1. hydroxylated bixbyite In2O3(111) substrate with 3.4 × 10¹⁴ bridging OH groups/cm², W atom (in F5W; bonded to 5 F, and to O of the surface) of the adsorbed product of the step O-H* + WF6 → O-WF5* + HF, adsorbed at a surface density of 0.56 × 10¹⁴ per cm²: r2SCAN ΔSCF on r2SCAN+rVV10 geometries (remark: not checked against measurements; the product may have lower forms; less sure, as electrons probably drifted into a level that the hole pulls down; less sure for a transition metal in a compound) ΔE_B(W 4f7/2) relative to W bound to 6 F in WF6(g) -4.70 eV, screening term in ΔE_B(W 4f7/2) relative to W bound to 6 F in WF6(g) -2.49 eV
2. GaN(10-10) (clean surface), W atom (bonded to 6 F, and to N of the surface) of intact adsorbed WF6, adsorbed at a surface density of 1.01 × 10¹⁴ per cm²: r2SCAN ΔSCF on r2SCAN+rVV10 geometries (remark: not checked against measurements; partly dissociated, with a bond stretched by over 18%; less sure, as electrons probably drifted into a level that the hole pulls down; less sure for a transition metal in a compound) ΔE_B(W 4f7/2) relative to W bound to 6 F in WF6(g) -4.54 eV, screening term in ΔE_B(W 4f7/2) relative to W bound to 6 F in WF6(g) -3.03 eV